Calculated properties

crystal & space group & system & experiment & functional & remark & result \\
\hline
ordered Ga$_{1.5}$Al$_{0.5}$O$_{3}$ & R$\bar{3}$ & antisite Ga on the Al sublattice, in the growth environment that most promotes this defect & - & r2SCAN with HSE06 band edges & - & defect formation energy at mid-gap 0.12 eV \\
ordered Hf$_{0.5}$Ti$_{0.5}$O$_{2}$ & P2/c & Hf self-interstitial & - & DD-RSH-CAM & - & E(4+/3+) - E$_{VBM}$ 4.08 eV; E$_{CBM}$ - E(4+/3+) 1.71 eV; E(+/0) - E$_{VBM}$ 5.18 eV; E$_{CBM}$ - E(+/0) 0.61 eV \\
type-II clathrate Ge & Fd$\bar{3}$m & Cu at an interstitial site & - & r2SCAN with HSE06 band edges & - & E(+/0) - E$_{VBM}$ 1.40 eV; E$_{CBM}$ - E(+/0) 0.02 eV \\
rock-salt AgCl & Fm-3m & (110) surface, ending in AgCl over AgCl, from the bulk band edges & AgCl (Fm-3m): ionisation energy 6 eV (photoemission threshold) & HSE & - & IP 7.16 eV \\
ordered Hf$_{0.5}$Zr$_{0.5}$O$_{2}$ & Pc & Al substituting for Hf neighboring Si substituting for Hf, chemically ordered alloy & - & HSE & some electrons of Al_Hf–Si_Hf(-3) may be the host's own; shallow levels aren't counted & most negative stable charge state -3 e \\
La$_{10}$O$_{3}$Si$_{8}$ & P6/mmm & Rh as a dilute alloying solute & - & r²SCAN & it replaces Si; with a chemical potential of -1.13 eV for the replaced atom & solution enthalpy referenced to the pure solute element -1.24 eV \\
GaSc$_{3}$Te$_{6}$ & Cmc2$_{1}$ & antisite Sc on the Ga sublattice, in the growth environment that most promotes this defect & - & r2SCAN+rVV10 with HSE06 band edges & - & defect formation energy at mid-gap 0.96 eV \\
ordered BeSe$_{0.5}$S$_{0.5}$ & I$\bar{4}$2d & P substituting for S & - & HSE & - & E(+/0) - E$_{VBM}$ 0.17 eV; E$_{CBM}$ - E(+/0) 3.53 eV; E(0/-) - E$_{VBM}$ 0.97 eV; E$_{CBM}$ - E(0/-) 2.73 eV \\
Br$_{2}$Zn & I4$_{1}$/acd & Cu at an interstitial site, in the growth environment that most promotes this defect & - & r2SCAN+rVV10 with HSE06 band edges & - & defect formation energy at mid-gap 1.16 eV \\
BiO$_{2}$Pr$_{2}$(001) slab & I4/mmm & Pr-terminated, with 2 O beneath & - & r²SCAN & - & electron work function 3.67 eV \\
DyCr4Al8 & I4/mmm & (100) surface, ending in Al over Al and 4 Cr and, on the other side, ending in DyAl4 over Al & - & r²SCAN & - & mean surface excess energy per unit area 1.50 J m⁻²; half the trace of the mean surface stress tensor (tensile positive) 0.9 N/m \\
half-Heusler AuSnY(110) slab & - & AuSnY-terminated, with AuSnY beneath, from the bulk band edges & - & HSE & - & electron affinity (EA) 3.80 eV \\
O$_{5}$Sn$_{2}$Zn(001) slab & Cmcm & terminated by half a plane of ZnO, with O beneath, from the bulk band edges & - & HSE & - & electron affinity (EA) 5.19 eV \\
CsTmS2 & R-3m & Cl on S's site & - & HSE & 4f levels left out & E(+/0) - E$_{VBM}$ 2.95 eV; E$_{CBM}$ - E(+/0) 0.05 eV \\
O$_{4}$Sr$_{2}$Zr & Pbam & Li substituting for Sr & - & r2SCAN with HSE06 band edges & - & E(0/-) - E$_{VBM}$ 1.04 eV; E$_{CBM}$ - E(0/-) 4.07 eV \\
NdPS & Pnma & H at an interstitial site & - & HSE & 4f levels left out & E(+/0) - E$_{VBM}$ 0.75 eV; E$_{CBM}$ - E(+/0) 0.02 eV \\
Ag$_{2}$GeMgO$_{4}$ & I$\bar{4}$ & Nd substituting for Ag, Wyckoff position 2c at (0, 0.5, 0.25), chemical potentials set by the host's decomposition phases & - & r2SCAN with HSE06 band edges & further charges may be stable & formation energy in the +2 charge state with the Fermi level at the valence band maximum -0.70 eV; formation energy in the +1 charge state with the Fermi level at the valence band maximum 1.09 eV; formation energy in the 0 charge state with the Fermi level at the valence band maximum 3.02 eV \\
Ba$_{2}$O$_{13}$Ti$_{6}$(100) slab & C2/m & O-terminated, with Ba beneath, from the bulk band edges & - & r2SCAN+U & - & electron affinity (EA) 3.11 eV \\
piemontite (Al$_{2}$Ca$_{2}$HMnO$_{13}$Si$_{3}$) & - & (001) surface, terminated by half a plane of Al, with CaO beneath & - & r2SCAN+U & - & μ$_{loc}$ (topmost Mn atoms) 3.29 μB \\
monoclinic HfO2 & P21/c & interstitial Cr & - & HSE & - & 0–0 transition energy for electron capture starting from charge state +3 3.75 eV; relaxation energy for electron capture in charge state +3 1.50 eV; average phonon energy ⟨ħω⟩ for electron trapping at a defect of charge +3 57 meV; lower bound on the electron–phonon coupling strength (Huang–Rhys S) for electron capture at defect charge +3 26.3; classical NMP barrier (e⁻ capture, initial charge state +3) 0.84 eV; vertical emission energy for radiative electron capture by the +3 state 2.25 eV \\
Ti$_{1.5}$Ta$_{0.5}$AlC & P6$_{3}$/mmc & disordered solid solution & - & r²SCAN & - & enthalpy of formation -0.77 eV atom⁻¹ \\
CaNiSi$_{2}$Zn(112) slab & I$\bar{4}$m2 & Si-terminated, with CaNiZn beneath & - & r²SCAN & - & shift of the outer Si atoms toward the vacuum, relative to the slab midplane 0.03 Å \\
monoclinic O$_{3}$Y$_{2}$ & - & S substituting for O, 2a site at (0, 0, 0) & - & r2SCAN with HSE06 band edges & further charges may be stable & number of unpaired spins in charge state +4 0.00; number of unpaired spins in charge state 0 0.00; number of unpaired spins in charge state -1 1; number of unpaired spins in charge state -2 0.00 \\
A-type La$_{2}$O$_{3}$ & - & N substituting for O neighboring Sr substituting for La & - & HSE & the host may rearrange around N_O–Sr_La(+2) & E(3+/2+) - E$_{VBM}$ 1.83 eV; E$_{CBM}$ - E(3+/2+) 3.48 eV \\